DFT results

- orthorhombic MoNa2O4 (Cmcm): r²SCAN calculated density 3.29 g/cm^3, energy relative to competing phases 36 meV/atom, cohesive energy per atom 4.94 eV atom⁻¹ [measured: MoNa2O4 (cubic, H1_1 type, Fd-3m): density 3.6 g/cm³]
- SiF4 (I-43m): r²SCAN+rVV10 net spin moment 0.00 μB per atom
- rhombohedral V2Hf2ScF15 (R3c): r²SCAN+U calculated density 4.13 g/cm^3, energy relative to competing phases 12 meV/atom
- Nb3N4 (I-43d): r²SCAN calculated density 8.04 g/cm^3, energy relative to competing phases 359 meV/atom, cohesive energy per atom 6.35 eV atom⁻¹, N(EF) 0.75 per eV per atom
- tetragonal CoUC2 (P4/nmm): the free ion's multiplets 300 K effective moment of the f-block ion in the free-ion limit 3.7 μ_B
- monoclinic MnCaF5 (C2/c): r²SCAN net spin moment 0.00 μB per atom
- monoclinic YSb3F12 (Cm): PET-MAD, harmonic (on a structure that the potential relaxed and DFT didn't) wavenumber of the lowest-lying q = 0 optical phonon computed with an ML potential (negative for an unstable mode) 60 cm⁻¹, highest zone-centre mode wavenumber from an ML force field neglecting LO/TO splitting 578 cm⁻¹, minimum phonon frequency over cell-doubling q-points with a machine-learned interatomic potential (negative values denote imaginary frequencies) 35 cm⁻¹, wavenumber of the largest imaginary mode from a machine-learned force field (written as negative, 0 if absent) 0 cm⁻¹, upper limit of the phonon spectrum predicted by an ML potential 601 cm⁻¹, average vibrational frequency calculated with a machine-learned force field 244 cm⁻¹
- monoclinic VAg2LiO4 (Pc): HSE calculated band-gap energy 3.10 eV
- monoclinic Li3B2O4F (C2/c): HSE calculated band-gap energy 7.99 eV
- orthorhombic K2Se3 (Cmc2_1): HSE calculated band-gap energy 1.50 eV
- double perovskite ScNaCs2F6: r²SCAN mean atomic volume 17.1 Å3/atom
- quadruple perovskite Fe4Cu3SrO12: r²SCAN calculated density 5.97 g/cm^3, energy relative to competing phases 8 meV/atom, cohesive energy per atom 4.76 eV atom⁻¹, N(EF) 0.14 per eV per atom
- MgHgTe2 (Pmc21): r²SCAN+rVV10 calculated density 5.85 g/cm^3, energy relative to competing phases 18 meV/atom, cohesive energy per atom 2.47 eV atom⁻¹
- tetragonal Ag2BaTe2 (I4/mmm): r²SCAN enthalpy of formation -0.89 eV atom⁻¹
- RbCdScF6 (F-43m): r²SCAN enthalpy of formation -3.40 eV atom⁻¹
- tetragonal PdNiK2F6 (P4/mmm): r²SCAN+U calculated lowest direct bandgap 1.86 eV